Simulation summary

compound	case	functional	remark	binding energy of occupied level 19 (counted from the highest, with levels of like energy grouped) [eV]	binding energy of occupied level 20 (counted from the highest, with levels of like energy grouped) [eV]	binding energy of occupied level 21 (counted from the highest, with levels of like energy grouped) [eV]	binding energy of occupied level 22 (counted from the highest, with levels of like energy grouped) [eV]
gaseous InCl(OtBu)	name: (tert-butoxo)chloroindium	G0W0@ωB97X-D3(BJ)//ωB97X-D3(BJ)	not checked against measurements	25.2	25.3	25.3	30.0